Simulation summary

Formula	Space group	Method	Result	experiment
tungsten diselenide (0001) surface	P63/mmc, #194	HSE06, as a correction to r2SCAN+rVV10	HSE06-calculated ionization energy (IE) 4.97 eV; hybrid-functional (HSE06) electron affinity at the most stable facet 3.75 eV	ionisation energy 5.3 eV ((0001) face, photoemission); WSe2 (P63/mmc): electron affinity 4 eV (n-type)
Mg3SeS2	P-3m1	DD-RSH-CAM with spin-orbit coupling	calculated band gap E_g 3.34 eV	-